DFT results

1. Ag2Al3 [P-3m1]: HSE06 density of states within about 0.4 eV of the Fermi level 0.272 states/eV per atom
2. BaAuO2 [P63/mmc]: LDA density of states within about 0.4 eV of the Fermi level 1.099 states/eV per atom
3. Y3Ni2Si2 [Immm], (100) surface, 4.0 Å film: r2SCAN+rVV10 density of states within about 0.2 eV of the Fermi level 0.996 states/eV per atom
4. SnGe₁₂Si₃ [#156], neutral V(Ge) (site 11 of 12), 64-atom cell, from the pure elements: LDA (remark: doubtful) defect formation energy 2.36 eV
5. Ag₅Cu (010) [#8], 7.1 Å film: GGA-PBEsol surface energy 1.22 J/m²
6. 3C-carborundum, Nb(Si), 1 in 27: MVS (remark: doubtful) net spin moment of the cell 0.458 μB, largest spin moment on one atom 0.081 μB
7. MnRh2Al [Fm-3m], Co substituting for Mn, 1 in 8: GGA-PBEsol density of states within about 0.4 eV of the Fermi level 0.638 states/eV per atom, spin polarisation near the Fermi level 49.80 %, net spin moment of the cell 31.72 μB, largest spin moment on one atom 3.445 μB
8. Ga₂TeSe, neutral V(Se) in a sheet, 32-atom cell, from the pure elements: r²SCAN defect formation energy 3.03 eV
9. Nb₂VCr₂₁ [#12]: r²SCAN density of states within about 0.4 eV of the Fermi level 0.592 states/eV per atom, energy of mixing from VCr7 and NbCr7 in the P4/mmm structure 3.055 meV/atom
10. Ag2Cu3Al2 [C2/m]: GGA-PBEsol density of states within about 0.2 eV of the Fermi level 0.261 states/eV per atom
11. PtCu₆ [#148], neutral Oᵢ, 28-atom cell, Cu-rich: GGA-PBEsol defect formation energy 0.22 eV
12. InGa₂Al₃Sb₆ [#146]: r²SCAN hole mass (harmonic mean over directions) 0.138 m_e
13. Pt₆Cu₅Sb (001) [#71], 11.9 Å film: HSE06 work function 5.04 eV
14. Ga₃Al₂PSb₄ [#160]: SevenNet-l3i5 (machine-learned potential) energy of formation -0.17 eV per atom
15. In₂GaTe₂Se (100) [#107], 4.2 Å film: HSE06 (remark: doubtful: it includes the strain energy of another functional's geometry) surface energy 0.12 J/m²
16. MgCdSSe [#156], Ag(Mg) (next to 4 Se), 1 in 8: HSE06 (remark: doubtful) net spin moment of the cell 1 μB
17. Ru2CoAl2 [I4/mmm]: PBEsol+DMFT calculated band gap 0.00 eV
18. CsIBr2 [R-3m], (10-10) surface, 11.1 Å film: GGA-PBEsol ionization potential 5.83 eV
19. Ba3Si6N2O12 [P-3], As substituting for N, 1 in 4: PBE0 calculated widest gap near the Fermi level 5.605 eV, calculated gap between filled and empty levels 5.605 eV [expt.: undoped Ba3Si6N2O12 (P-3): optical gap 5.25 eV (powder, Tauc plot with exponent 1/2, diffuse reflectance)]
20. WMoSi2 [P4mm], (110) surface, 13.4 Å film: HSEsol calculated band gap 0.00 eV
21. TaPd₃ (001) [#59], 9.7 Å film: HSE06 work function 4.79 eV
22. Fe₃Co₂Pt₄ (100) [#12], 7.9 Å film: GGA-PBEsol density of states within about 0.2 eV of the Fermi level 1.022 states/eV per atom, spin polarisation near the Fermi level -52.50 %, largest spin moment on one atom 3.050 μB
23. dolomite-type MnB₂SnO₆, neutral V(Sn), 40-atom cell: mTASK net spin moment of the cell 16 μB, largest spin moment on one atom 4.249 μB
24. sodalite-type C4A3, Nb(Ca), 1 in 8: GGA-PBEsol net spin moment of the cell 3 μB, largest spin moment on one atom 1.094 μB
25. B2 ruthenium monoaluminide, As(Ru), 12.5% As: r²SCAN lattice constant a 3.007 Å, mean distance from the doped site to its 8 nearest neighbours 2.709 Å, change in volume per atom 2.516 %
26. SrRhPdP₂ [#119]: MACE-MPA-0 (machine-learned potential) volume 17.4 Å³ per atom
27. Ti₆CrIr₅ [#65]: HSEsol density of states within about 0.4 eV of the Fermi level 0.527 states/eV per atom
28. ScAg₈ [#139]: r2SCAN+SOC calculated band gap 0.00 eV
29. CoNi₂InSb (112̄0) [#187], 6.2 Å film: HSE06 work function 4.41 eV
30. In₃GaP₂Sb₂ [#156], Sn(In) (next to 3 P and 1 Sb), 8.33% Sn: BLYP (remark: doubtful: the moment doesn't fit the electron count, so bands are partly filled on this k-mesh) net spin moment of the cell 0.538 μB, largest spin moment on one atom 0.097 μB
31. Cs₂IrClBr₅ [#107]: GGA-PBEsol (remark: without LO-TO splitting) top optical phonon 303 cm⁻¹
32. K₈Au₂TeCl₅ [#65], far pair: r2SCAN+rVV10 (remark: doubtful: it includes the strain energy of another functional's geometry) interaction energy of the pair (negative for attraction) -0.074 eV